alpha-KrF2 (No. 139) (P = 2 GPa) was studied in rev-vdW-DF2 (remark: doubtful), where its hole effective mass (harmonic mean over directions) equals 2.631 m0.

C2H7NS (No. 9) (P = 1.5 GPa) was studied in TASK, where its hole effective mass (harmonic mean over directions) equals 1.326 m0.

Within DFT-r2SCAN, As2SeTe2 (No. 166) is found to have a hole effective mass (harmonic mean over directions) of 0.257 m0.

In3Ga4P6As (No. 160) (+1% (0001) biaxial strain) was studied in DFT-PBEsol, where its hole effective mass (harmonic mean over directions) equals 0.152 m0, its elastic strain energy equals 2.045 meV atom⁻¹ and its average in-plane stress (σ_xx + σ_yy)/2 (tensile > 0) equals 1.506 GPa.

Within rVV10, C10H8BrN3O2 (No. 11) (+1% (001) biaxial strain) (remark: doubtful: the k-points may have missed a band edge, or a crossing of bands) is found to have a hole effective mass (harmonic mean over directions) of 4.868 m0.

AuC2N3 (Cmcm) was studied in r²SCAN+D3(BJ) (remark: doubtful), where its hole effective mass (harmonic mean over directions) equals 0.853 m0.

Within r²SCAN+rVV10, C2H6Zn (No. 14) (remark: doubtful) is found to have a hole effective mass (harmonic mean over directions) of 2.273 m0.

CO2 phase III (P = 4 GPa) was studied in rev-vdW-DF2, where its hole effective mass (harmonic mean over directions) equals 2.204 m0.

Within DFT-HSE06, Mg3NbN3 (Cmcm) (remark: doubtful) is found to have a hole effective mass (harmonic mean over directions) of 0.057 m0.

Within DFT-PBEsol, Mg2Be4Se3Te3 (No. 156) (at the lattice parameters of Cd2Be4Se3Te3) is found to have a hole effective mass (harmonic mean over directions) of 0.443 m0.

Hg2Be3Se3Te2 (Cm) (+2% uniaxial strain along [010], other dimensions held) was studied in DFT-PBEsol, where its hole effective mass (harmonic mean over directions) equals 0.377 m0, its elastic strain energy equals 2.579 meV atom⁻¹ and its uniaxial normal stress (compression negative) equals 1.784 GPa.

Within WC, ScAlO3 (No. 194) is found to have a hole effective mass (harmonic mean over directions) of 0.842 m0.